DFT results

ZnInGaO4 (indium gallium zinc oxide) [R3m], zinc-site chromium, ordered cell, defect charge +2, 2S = 2 | r2SCAN + T-matrix (remark: not checked against measurements; the defect's scattering is probably a little low; a charged defect's resonance can depend on the cell's size; leaves out scattering by the defect's spin or reorientation; the real, disordered material conducts heat much less well) | lowest resonant phonon-scattering frequency (sharp or broad, from the scattering phase shifts) 2.5 THz
3C-silicon carbide [F-43m], carbon-site cadmium, net charge: +1, number of unpaired electrons: 3 | HSE06 (partly with r2SCAN force constants) + T-matrix (remark: not checked against measurements; the defect's scattering is probably a little low; a charged defect's resonance can depend on the cell's size; leaves out scattering by the defect's spin or reorientation; from a small supercell, whose images affect the defect strongly) | lowest resonant phonon-scattering frequency (sharp or broad, from the scattering phase shifts) 2.6 THz
wurtzite aluminum nitride [P6_3mc], aluminum-site tungsten, defect charge of +3 | HSE06 (partly with r2SCAN force constants) + T-matrix (remark: not checked against measurements; the defect's scattering is probably a little low; a charged defect's resonance can depend on the cell's size) | lowest resonant phonon-scattering frequency (sharp or broad, from the scattering phase shifts) 3.5 THz